First-principles data

Be (P63/mmc), in shear on (0001) along [1-100], other stresses relaxed; r2SCAN; small-strain shear modulus 175 GPa
WSe2 (P63/mmc), 2H polytype, in shear on (10-10) along [-12-10], other stresses relaxed; r2SCAN+rVV10; small-strain shear modulus 80 GPa